Calculated properties

| crystal | symmetry | method | reflectance at 450 nm [%] | reflectance at 550 nm [%] | reflectance at 633 nm [%] | reflectance at 650 nm [%] |
|---|---|---|---|---|---|---|
| hexagonal SnY4GeN2 | P-6m2, hexagonal | r2SCAN | 54 | 53 | 55 | 55 |
| trigonal InPt3Sc2 | P-3m1, trigonal | r2SCAN | 28 | 48 | 67 | 70 |
| orthorhombic Hf4C2As | Cmcm, orthorhombic | r2SCAN | 38 | 41 | 48 | 49 |
| tetragonal Rh2NiTa | P4/mmm, tetragonal | r2SCAN | 62 | 62 | 60 | 59 |
| ScCd2Sn | P4/mmm | r2SCAN | 53 | 65 | 67 | 67 |
| tetragonal Rh4MgSc5 | P4/mmm, tetragonal | r2SCAN | 33 | 44 | 54 | 55 |
| orthorhombic LaSr3Te4 | Cmmm, orthorhombic | r2SCAN+rVV10 | 22 | 16 | 13 | 12 |
| orthorhombic In3Ag8Sr3 | Immm, orthorhombic | r2SCAN | 69 | 74 | 73 | 74 |
| Ca5Ni2Sb | I4/mcm | r2SCAN | 37 | 39 | 44 | 43 |
| RhPt2Cu | Cmmm | r2SCAN | 68 | 74 | 77 | 77 |
| HfZr2TiO | P4/mmm | r2SCAN | 58 | 60 | 59 | 59 |
| hexagonal InSrGe | P63/mmc, hexagonal | r2SCAN | 47 | 48 | 50 | 50 |
| WMoB | Fmmm | r2SCAN | 53 | 53 | 52 | 52 |
| orthorhombic Zr2YP3 | Immm, orthorhombic | r2SCAN | 36 | 32 | 30 | 31 |
| tetragonal Al5Cu2Hf | I4/mmm, tetragonal | r2SCAN | 55 | 59 | 56 | 55 |
| ScZr3C2 | P-3m1 | r2SCAN | 35 | 29 | 39 | 41 |